Calculated properties

alpha-Al2O3 in R-3c, N-for-O substitution paired with a Zr-for-Al substitution (N_{O}–Zr_{Al}), charge 0, atom: Al with 1 N at 1.84 Å and 5 O at 1.86 to 2.01 Å, 1.8 Å from the defect by PBEsol ΔSCF on r2SCAN geometries (remark: such values missed their lab check, which had only other elements) -> core-level Al 2p binding-energy shift (relative to the perfect crystal) -0.53 eV
bilayer of a-Al2O3 on top of a-SiO2, Al atom (bonded to 1 H at 1.68 Å and 4 O at 1.78 to 1.96 Å; bonded to the added H; 1.6 Å into the amorphous Al2O3 from the interface) at interstitial H (charge -1; 2.2 Å into the amorphous Al2O3 from the interface) in a stack by PBEsol ΔSCF on HSE06 geometries (remark: atoms' shifts narrowly missed their lab check; one small model of the interface; includes a wider rearrangement of the stack; the frozen core made Al's shifts 12% off in test molecules) -> core-level Al 2p binding-energy shift (relative to the same atom without the defect) -0.78 eV, initial-state part of the Al 2p shift (relative to the same atom without the defect) -0.54 eV, final-state (screening) part of the Al 2p shift (relative to the same atom without the defect) -0.24 eV
Al2O3/Al0.25Ga0.75N(0001), Al atom (bonded to 3 N at 1.87 to 1.89 Å and 1 S at 2.24 Å; bonded to the added S; 1.7 Å into the Al0.25Ga0.75N from the interface at the N face (000-1) of Al0.25Ga0.75N) at an N dangling bond (backed by two Ga and one Al) with S in place of the N (charge 0; 0.6 Å into the Al0.25Ga0.75N from the interface at the N face (000-1) of Al0.25Ga0.75N) in a stack by HSE06 ΔSCF (remark: atoms' shifts narrowly missed their lab check; one small model of the interface; the glass has partly ordered; the frozen core made Al's shifts 12% off in test molecules) -> core-level Al 2p binding-energy shift (relative to the same atom without the defect) 0.04 eV
bilayer of a-Al2O3 on top of a-InGa3Zn2O8, Al atom (bonded to 4 O at 1.73 to 1.80 Å; 3.3 Å from the defect's centre; 2.2 Å into the amorphous Al2O3 from the interface) at an O vacancy (charge 0; 1.2 Å into the amorphous Al2O3 from the interface) in a stack by HSE06 ΔSCF (remark: atoms' shifts narrowly missed their lab check; one small model of the interface; includes a wider rearrangement of the stack; atoms move off their sites; the frozen core made Al's shifts 12% off in test molecules) -> core-level Al 2p binding-energy shift (relative to the same atom without the defect) 0.46 eV
heterostructure of Al2O3 on 4H-SiC with (0001) substrate orientation, Al atom (bonded to 5 O at 1.86 to 2.02 Å; 2.9 Å from the defect's centre; 4.3 Å into the amorphous Al2O3 from the interface at the C face (000-1) of 4H-SiC) at an O vacancy (charge +2; 5.3 Å into the amorphous Al2O3 from the interface at the C face (000-1) of 4H-SiC) in a stack by HSE06 ΔSCF (remark: atoms' shifts narrowly missed their lab check; one small model of the interface; includes a wider rearrangement of the stack; the frozen core made Al's shifts 12% off in test molecules) -> core-level Al 2p binding-energy shift (relative to the mean line inside the amorphous Al2O3 without the defect) 2.01 eV
Al2O3 on (001) silicon, Al atom (bonded to 3 O at 1.73 to 1.88 Å and 1 Al at 2.81 Å; 1.5 Å from the defect's centre; 3.4 Å into the amorphous Al2O3 from the interface) at an O vacancy (charge 0; 4.3 Å into the amorphous Al2O3 from the interface) in a stack by HSE06 ΔSCF (remark: atoms' shifts narrowly missed their lab check; one small model of the interface; the frozen core made Al's shifts 12% off in test molecules) -> core-level Al 2p binding-energy shift (relative to the same atom without the defect) -0.67 eV
bilayer of a-ZrO2 on top of a-Al2O3, Al atom (bonded to 1 H at 1.64 Å and 4 O at 1.82 to 1.92 Å; bonded to the added H; 2.5 Å into the amorphous Al2O3 from the interface) at interstitial H (charge -1; 3.1 Å into the amorphous Al2O3 from the interface) in a stack by r2SCAN ΔSCF on HSE06 geometries (remark: atoms' shifts narrowly missed their lab check; one small model of the interface; includes a wider rearrangement of the stack; the frozen core made Al's shifts 12% off in test molecules) -> core-level Al 2p binding-energy shift (relative to the same atom without the defect) -0.97 eV
wurtzite AlN, Y-for-Al substitution paired with a N interstitial (Y_{Al}–N_{i}), charge -1, atom: Al with 5 N at 1.86 to 1.94 Å, 1.9 Å from the defect by HSE06 ΔSCF on r2SCAN geometries (remark: such values missed their lab check, which had only other elements) -> core-level Al 2p binding-energy shift (relative to the perfect crystal) -0.93 eV
coherent epitaxial film of Al0.25Ga0.75N on the (0001) surface of GaN, Al atom (bonded to 3 N at 1.87 to 1.91 Å; 1.9 Å from the defect's centre; 1.0 Å into the Al0.25Ga0.75N from the interface at the N face (000-1) of GaN) at an N vacancy (charge 0; spin moment 1 μB; 1.6 Å into the Al0.25Ga0.75N from the interface at the N face (000-1) of GaN) in a stack by PBEsol ΔSCF on HSE06 geometries (remark: atoms' shifts narrowly missed their lab check; one small model of the interface; the alloy is an ordered stand-in; the mean of any spin-split line; includes a move of the unpaired electrons, which photoemission may not show; the frozen core made Al's shifts 12% off in test molecules) -> core-level Al 2p binding-energy shift (relative to the mean line inside the Al0.25Ga0.75N without the defect) 0.01 eV
Ti3AlC–monoclinic HfO2–Ti3AlC junction with all three layers (001)-oriented, Al atom (bonded to 8 Ti at 2.65 to 2.81 Å and 1 Y at 3.41 Å; bonded to the added Y; 0.3 Å into the electrode from the electrode's outer plane) at Y on Hf's site (2.9 Å into the monoclinic HfO2(001) from the electrode's outer plane) in a stack by LAK ΔSCF on r2SCAN geometries (remark: atoms' shifts narrowly missed their lab check; one small model of the interface; the stack's own moments are left out; the frozen core made Al's shifts 12% off in test molecules) -> core-level Al 2p binding-energy shift (relative to the same atom without the defect) -0.08 eV
orthorhombic Hf0.5Zr0.5O2(100) film on an amorphous Al2O3 substrate, Al atom (bonded to 5 O at 1.79 to 1.86 Å; 2.4 Å from the defect's centre; 0.8 Å into the amorphous Al2O3 from the interface) at an O vacancy (charge +2; at the interface) in a stack by HSE06 ΔSCF (remark: atoms' shifts narrowly missed their lab check; one small model of the interface; the alloy is an ordered stand-in; the frozen core made Al's shifts 12% off in test molecules) -> core-level Al 2p binding-energy shift (relative to the same atom without the defect) 0.63 eV
cubic C in Fd-3m, substitutional Al paired with substitutional Be (Al_{C}–Be_{C}), charge -1, atom: Al with 6 C at 1.86 to 2.25 Å and 1 Be at 1.96 Å, part of the defect by HSE06 ΔSCF on r2SCAN geometries (remark: such values missed their lab check, which had only other elements; one k-point can split like atoms by about 0.3 eV) -> core-level Al 2p binding-energy shift (relative to Al on C's site at charge -1) 1.42 eV
baddeleyite (ZrO2), Al-for-Zr substitution paired with a Hf-for-Zr substitution (Al_{Zr}–Hf_{Zr}), charge -1, atom: Al with 6 O at 1.86 to 2.13 Å, part of the defect by r2SCAN ΔSCF (remark: such values missed their lab check, which had only other elements) -> core-level Al 2p binding-energy shift (relative to Al on Zr's site at charge -1) 0.01 eV, initial-state part of the Al 2p shift (relative to Al on Zr's site at charge -1) 0.01 eV, final-state (screening) part of the Al 2p shift (relative to Al on Zr's site at charge -1) 0.00 eV
diamond-cubic Ge in Fd-3m, Al on Ge's site next to S on Ge's site, at the measured lattice, charge +1, atom: Al with 1 S at 2.44 Å and 3 Ge at 2.45 to 2.46 Å, part of the defect by PBEsol ΔSCF on r2SCAN geometries (remark: such values missed their lab check, which had only other elements; one k-point can split like atoms by about 0.3 eV; less sure, as charge may have moved towards the hole) -> core-level Al 2p binding-energy shift (relative to Al on Ge's site at charge -1) 1.16 eV
amorphous Al2O3 on cubic bixbyite In2O3(001), Al atom (bonded to 4 O at 1.71 to 1.81 Å; 2.5 Å from the defect's centre; 0.7 Å into the amorphous Al2O3 from the interface) at an O vacancy (charge +2; 1.9 Å into the amorphous Al2O3 from the interface) in a stack by HSE06 ΔSCF (remark: atoms' shifts narrowly missed their lab check; one small model of the interface; includes a wider rearrangement of the stack; the frozen core made Al's shifts 12% off in test molecules) -> core-level Al 2p binding-energy shift (relative to the mean line inside the amorphous Al2O3 without the defect) -0.44 eV
SiO2/Al0.25Ga0.75N stack with interfaces on the polar Al0.25Ga0.75N faces, Al atom (bonded to 1 H at 1.73 Å and 4 N at 1.93 to 1.97 Å; bonded to the added H; 4.0 Å into the Al0.25Ga0.75N from the interface at the N face (000-1) of Al0.25Ga0.75N) at interstitial H (charge -1; 4.5 Å into the Al0.25Ga0.75N from the interface at the N face (000-1) of Al0.25Ga0.75N) in a stack by HSE06 ΔSCF (remark: atoms' shifts narrowly missed their lab check; one small model of the interface; the frozen core made Al's shifts 12% off in test molecules) -> core-level Al 2p binding-energy shift (relative to the same atom without the defect) -0.70 eV
rhombohedral LaAlO3 in R-3c, F-for-O substitution paired with H in an interstitial position (F_{O}–H_{i}), charge 0, atom: Al with 1 H at 1.80 Å, 5 O at 1.85 to 1.97 Å and 1 F at 2.41 Å, 1.8 Å from the defect by HSE06 ΔSCF on r2SCAN geometries (remark: such values missed their lab check, which had only other elements) -> core-level Al 2p binding-energy shift (relative to the perfect crystal) 0.02 eV
Al2O3/As-terminated In0.5Ga0.5As(001), Al atom (bonded to 2 O at 1.70 to 1.85 Å and 2 As at 2.43 to 2.52 Å; 2.1 Å from the defect's centre; 0.9 Å into the amorphous Al2O3 from the interface) at an O vacancy (charge 0; 1.0 Å into the amorphous Al2O3 from the interface) in a stack by PBEsol ΔSCF on HSE06 geometries (remark: atoms' shifts narrowly missed their lab check; one small model of the interface; the alloy is an ordered stand-in; includes a wider rearrangement of the stack; the frozen core made Al's shifts 12% off in test molecules) -> core-level Al 2p binding-energy shift (relative to the same atom without the defect) -0.88 eV, initial-state part of the Al 2p shift (relative to the same atom without the defect) -0.66 eV, final-state (screening) part of the Al 2p shift (relative to the same atom without the defect) -0.22 eV
bilayer of a-HfO2 on top of a-Al2O3, Al atom (bonded to 5 O at 1.71 to 2.08 Å; 3.2 Å from the defect's centre; 0.8 Å into the amorphous Al2O3 from the interface) at an O vacancy (charge +2; 0.1 Å into the amorphous Al2O3 from the interface) in a stack by r2SCAN ΔSCF on HSE06 geometries (remark: atoms' shifts narrowly missed their lab check; one small model of the interface; includes a wider rearrangement of the stack; atoms move off their sites; a lower structure may be missing; the frozen core made Al's shifts 12% off in test molecules) -> core-level Al 2p binding-energy shift (relative to the mean line inside the amorphous Al2O3 without the defect) -0.17 eV
ordered Hf0.5Zr0.5O2 in Pc, Al-for-Hf substitution paired with a Si-for-Hf substitution (Al_{Hf}–Si_{Hf}), polar orthorhombic phase, Hf and Zr in alternate (001) planes, charge -1, atom: Al with 6 O at 1.88 to 2.01 Å, part of the defect by r2SCAN ΔSCF (remark: such values missed their lab check, which had only other elements) -> core-level Al 2p binding-energy shift (relative to Al on Hf's site at charge -1) -0.16 eV, initial-state part of the Al 2p shift (relative to Al on Hf's site at charge -1) -0.21 eV, final-state (screening) part of the Al 2p shift (relative to Al on Hf's site at charge -1) 0.05 eV
bilayer of a-Al2O3 on top of a-In3GaZn2O8, Al atom (bonded to 4 O at 1.80 to 2.18 Å and 1 S at 2.33 Å; bonded to the added S; 1.5 Å into the amorphous Al2O3 from the interface) at an O vacancy with added S (charge 0; 0.4 Å into the amorphous Al2O3 from the interface) in a stack by PBEsol ΔSCF on HSE06 geometries (remark: atoms' shifts narrowly missed their lab check; one small model of the interface; includes a wider rearrangement of the stack; the frozen core made Al's shifts 12% off in test molecules) -> core-level Al 2p binding-energy shift (relative to the same atom without the defect) -0.10 eV, initial-state part of the Al 2p shift (relative to the same atom without the defect) 0.18 eV, final-state (screening) part of the Al 2p shift (relative to the same atom without the defect) -0.28 eV
zinc-blende AlAs in F-43m, C-for-As substitution paired with a Si-for-Al substitution (C_{As}–Si_{Al}), charge 0, atom: Al with 1 C at 2.08 Å and 3 As at 2.51 to 2.54 Å, 2.1 Å from the defect by HSE06 ΔSCF on r2SCAN geometries (remark: such values missed their lab check, which had only other elements; one k-point can split like atoms by about 0.3 eV) -> core-level Al 2p binding-energy shift (relative to the perfect crystal) 0.19 eV
cubic Y2O3 in Ia-3, Al-for-Y substitution paired with a N-for-O substitution (Al_{Y}–N_{O}), charge +3, on the Y site with 6 O at 2.25 to 2.33 Å, atom: Al with 3 O at 1.76 to 1.78 Å and 1 N at 1.91 Å, part of the defect by PBEsol ΔSCF on r2SCAN geometries (remark: such values missed their lab check, which had only other elements) -> core-level Al 2p binding-energy shift (relative to Al on Y's site at charge 0) 0.32 eV
amorphous Al2O3 film with TaN(001) top and bottom electrodes, Al atom (bonded to 6 O at 1.83 to 2.06 Å; 5.4 Å into the amorphous Al2O3 from the electrode's outer plane) in a stack by r2SCAN ΔSCF (remark: atoms' shifts narrowly missed their lab check; one small model of the interface; the stack has a lower, rebuilt form; the shift's zero is unsure by a few tenths of an eV; the frozen core made Al's shifts 12% off in test molecules) -> core-level Al 2p binding-energy shift (relative to the mean line 3 to 5.5 Å from the metal in the amorphous Al2O3) 0.53 eV